Calculated properties

We ran HSE06 on BaIrSiO6 (space group #149) and found that its bulk modulus is 118 GPa. We ran SevenNet-0 (machine-learned potential) on Mo2GaC (space group #160) and found that its bulk modulus is 176 GPa. When Sn7C (space group #215) is calculated with PET-OMAD-S (machine-learned potential), the bulk modulus is 53 GPa. We ran rVV10 on Sr2CdI6 (space group #12) and found that its bulk modulus is 15 GPa. When LiAg2SbS4 (space group #82) is calculated with PBEsol, the bulk modulus is 46 GPa. When La3P2O (space group #71) is calculated with HSE06, the bulk modulus is 86 GPa. When CsScGeBr6 (space group #149) is calculated with PBEsol, the bulk modulus is 14 GPa. We ran PBEsol on V5Au (space group Cmmm) and found that its bulk modulus is 203 GPa. When BeMg3SeTe3 (space group #156) is calculated with PET-MAD-S 1.6 (machine-learned potential), the bulk modulus is 41 GPa. We ran PBEsol on Zr2Pt2AlSb (space group I-42d) and found that its bulk modulus is 146 GPa. When Hg5S2Te3 (space group R3m) is calculated with PET-OMat-S (machine-learned potential), the bulk modulus is 37 GPa. We ran PBEsol on Ba2Mg3CdGe4 (space group #21) and found that its bulk modulus is 49 GPa. When ZrAg5 (space group #123) is calculated with EAM (force field), the bulk modulus is 99 GPa. We ran SevenNet-0 (machine-learned potential) on RuRh4Ga5 (space group #123) and found that its bulk modulus is 187 GPa. Measurements on CaCO3 (calcite, R-3c) at ambient pressure find a bulk modulus of 76.8 GPa (isotropic polycrystalline average). We ran PBEsol on calcite calcium carbonate (under 5 GPa) and found that its bulk modulus is 104 GPa. We ran MACE-MPA-0 (machine-learned potential) on LiCa2BiO (space group #123) and found that its bulk modulus is 50 GPa.